Q: What does r2SCAN+D3(BJ) give for indium nitride (InN) (sheared by +4.5% between the [11$\bar{2}$0] and [1$\bar{1}$00] axes)?
A: The energy relative to the unstrained cell is 5.466 meV/atom and the shear stress is 2.508 GPa.

Task: estimate the TASK result for HgPb2ZnSeTe3 (Pmm2).
Answer: calculated band gap 0.92 eV

Q: What does PET-MAD-S 1.6+D3(BJ) (machine-learned potential) give for rhombohedral BeNaKGeF$_{6}$ (R3)?
A: The bulk modulus is 24 GPa.

Task: estimate the M06-SX result for alpha-V$_{2}$Zn$_{2}$O$_{7}$ (C2/c) (at p = 4.5 GPa).
Answer: calculated band gap 4.00 eV

Q: What does rSCAN give for monoclinic cobalt nickel silicide (CoNiSi$_{2}$) (P2$_{1}$) (sheared by +3.6% between the [010] and [001] axes)?
A: The density of states within about 0.2 eV of the Fermi level is 0.390 states/eV per atom.

Q: What does HSE06 give for cubic plutonium telluride (PuTe) (Pm$\bar{3}$m) (remark: doubtful)?
A: The longitudinal speed of sound in a polycrystal is 2.193 km/s, the transverse speed of sound in a polycrystal is 1.012 km/s and the elastic Debye temperature is 110.8 K.

Task: estimate the PBEsol result for trigonal strontium manganese tungsten oxide (SrMnWO$_{6}$) (P312).
Answer: hole mass (harmonic mean over directions) 1.727 m_e, shear modulus (Hill average) 47.07 GPa, Young's modulus (Hill average) 123.2 GPa, elastic constant C11 230.7 GPa, elastic constant C12 106.9 GPa and elastic constant C13 62.83 GPa

Task: estimate the MS2 result for Fe6PtPd (Fm-3m).
Answer: density of states within about 0.2 eV of the Fermi level 1.010 states/eV per atom, spin polarisation near the Fermi level -70.83 % and largest spin moment on one atom 2.865 μB

Q: What does PBEsol give for In2GaAl2P5 (I-4m2)?
A: The volume is 22.2 Å³ per atom.

Q: What does PBEsol give for orthorhombic tantalum nitride (Ta$_{3}$N$_{5}$) (Cmcm) (under uniaxial strain of +1.5% in the [100] direction)?
A: The hole mass (harmonic mean over directions) is 0.545 m_e, the energy relative to the unstrained cell is 2.308 meV/atom and the uniaxial stress, positive in tension is 4.068 GPa.

Task: estimate the PET-OMat-S (machine-learned potential) result for orthorhombic TaSbO$_{5}$ (Pmc2$_{1}$) (remark: doubtful; without LO-TO splitting).
Answer: top optical phonon 959 cm⁻¹

Task: estimate the PBEsol result for tetragonal Lu-Ag compound LuAg$_{4}$ (I4/m).
Answer: density of states within about 0.2 eV of the Fermi level 0.310 states/eV per atom, shear modulus (Hill average) 38.07 GPa, Young's modulus (Hill average) 102.1 GPa, elastic constant C11 142.0 GPa, elastic constant C12 83.29 GPa and elastic constant C13 95.32 GPa

Q: What does PBEsol give for Zr4InGaC2 (R-3m)?
A: The density of states within about 0.2 eV of the Fermi level is 0.335 states/eV per atom, the shear modulus (Hill average) is 81.00 GPa, the Young's modulus (Hill average) is 201.4 GPa, the elastic constant C11 is 276.8 GPa, the elastic constant C12 is 65.00 GPa and the elastic constant C13 is 69.70 GPa.

Q: What does rVV10 give for AsCl2SbTe2 (Cm) (in the Te2BiAsCl2 lattice)?
A: The bulk modulus is 24 GPa.

Q: What does r2SCAN+D3(BJ) give for trigonal TiHf$_{2}$S$_{5}$Se (P3m1)?
A: The median energy of the optical transitions is 3.271 eV.

Q: What does PBEsol give for Ruddlesden-Popper ZrBa$_{2}$O$_{4}$?
A: The bulk modulus is 118 GPa.

Q: What does SevenNet-l3i5 (machine-learned potential) give for cubic Mg-Ti-Ni compound MgTiNi$_{4}$ (F$\bar{4}$3m) (same cell size and shape as MgZrNi$_{4}$)?
A: The bulk modulus is 116 GPa.

Q: What does r2SCAN give for rhombohedral Zr-Ir-Co compound Zr$_{4}$Ir$_{2}$Co (R$\bar{3}$m) (at p = 8 GPa)?
A: The volume is 18.5 Å³ per atom.

Task: estimate the BEEF-vdW result for Sr3CaAg8 (C2) (at 0.5 GPa).
Answer: density of states within about 0.4 eV of the Fermi level 0.394 states/eV per atom

Q: What does WC give for hexagonal iron gallium oxide (FeGaO$_{3}$) (P6$_{3}$/mmc) (remark: doubtful: it includes the strain energy of another functional's geometry)?
A: The energy of formation is -1.38 eV per atom.

Task: estimate the SevenNet-l3i5+D3(BJ) (machine-learned potential) result for triclinic C$_{20}$H$_{10}$Br$_{8}$O$_{4}$ (P$\bar{1}$) (remark: doubtful: it relaxed to a cell whose proportions differ from the given one's by over 8%).
Answer: lowest optical phonon at the zone centre (negative if imaginary) 14.03 cm⁻¹

Task: estimate the MACE-MPA-0 (machine-learned potential) result for Fe6SnSi (P4/mmm).
Answer: energy of formation -0.09 eV per atom

Q: What does HSE06 give for 1T-PdTe$_{2}$ (-3% (10$\bar{1}$0) biaxial strain)?
A: The density of states within about 0.2 eV of the Fermi level is 0.364 states/eV per atom, the mean Fermi velocity is 7.090 10⁵ m/s and the mean in-plane stress, positive in tension is -3.140 GPa.

Task: estimate the PBEsol result for MgZnO2 (P3m1).
Answer: static permittivity 7.6